Simulation summary

1. Lu3Au5 in P-62m: PBEsol elastic constant C33 139.9 GPa, elastic constant C44 45.27 GPa, highest zone-centre vibration of the computed cell 138.4 cm⁻¹, Poisson's ratio (Hill average) 0.332, longitudinal speed of sound in a polycrystal 3.328 km/s, transverse speed of sound in a polycrystal 1.668 km/s
2. Cs2PtP2 in Cmcm, neutral He interstitial, 30-atom cell: r²SCAN largest shift of a host atom 0.561 Å
3. Y₄SiSe₃(100) in I4/mmm, 14.3 Å thick film: r2SCAN+SOC work function 2.82 eV
4. molybdenum nickel arsenide MoNiAs in P6̄2m, (101̄0) facet, 10.3 Å thick film: r²SCAN surface energy 1.80 J/m²
5. CrIr in P4/mmm: r²SCAN volume 12.9 Å³ per atom
6. CaSb2F12, neutral F vacancy (site 1 of 6) in a sheet, 30-atom cell: LDA theoretical gap between filled and empty levels 0.725 eV
7. niobium vanadium silicide Nb₂VSi₂ in P4/mbm, neutral C at an interstitial site, 30-atom host supercell: r2SCAN+SOC density of states within about 0.4 eV of the Fermi level 0.633 states/eV per atom
8. LaPdSi in P213, Sr substituting for La, 1 in 8: r²SCAN density of states within about 0.4 eV of the Fermi level 0.503 states/eV per atom
9. MnSbSe₂Br(001) in Pnma, 12.7 Å thick film: r2SCAN+rVV10 (remark: not the ground state) ionization energy 4.99 eV
10. Fe-Al compound Fe₅Al₈ in I4̄3m, Ni atom occupying an Al lattice site (11-fold site), 1 out of 16: r²SCAN substitution energy -0.43 eV
11. CaMgVO4F in C2/c, Y substituting for Ca, 1 in 4: M05 theoretical widest gap near the Fermi level 3.222 eV, theoretical gap between filled and empty levels 2.981 eV, net spin moment of the cell 1 μB, largest spin moment on one atom 0.987 μB
12. CuGeNO(010) in Pmc2₁, 6.7 Å thick film: HSE06 surface energy 1.22 J/m²
13. Ba₂MgSO₆(110) in Fm3̄m, 11.0 Å thick film: HSE06@PBE theoretical smallest direct gap 3.001 eV
14. Co3Cu5 in P2/m: EAM (force field) shear modulus (Hill average) 58.56 GPa, Young's modulus (Hill average) 152.2 GPa, highest zone-centre vibration of the computed cell 295.1 cm⁻¹, Poisson's ratio (Hill average) 0.299, longitudinal speed of sound in a polycrystal 4.798 km/s, transverse speed of sound in a polycrystal 2.567 km/s
15. Ti-Ir-In compound Ti₂Ir₂In in P4/mbm, neutral Ti vacancy, 30-atom supercell, elemental reference states: PET-OMat-S (machine-learned potential) formation energy 3.29 eV
16. W-Ir compound WIr₈ in I4/mmm, (001) facet, 3.8 Å thick film: r2SCAN+SOC (remark: doubtful) density of states within about 0.2 eV of the Fermi level 1.517 states/eV per atom